Calculated properties

| compound | system | functional | remark | log10 of the equilibrium fractional coverage by the intact molecule, ignoring reactions (250 °C) |
|---|---|---|---|---|
| non-crystalline HfO2 with 6.7 surface OH groups per square nanometer | tris(cyclopentadienyl)lanthanum adsorbed on a full inhibitor layer of butanethiol (bound by BuSH + OH* → C4H9S* + H2O; 3.3 per nm²), 1.19 nm² cell, gas at 10 Pa | transition-state theory on r2SCAN+rVV10 | not checked against measurements; one patch of a glass that a learned potential made; with estimated vibrations | -3.4 |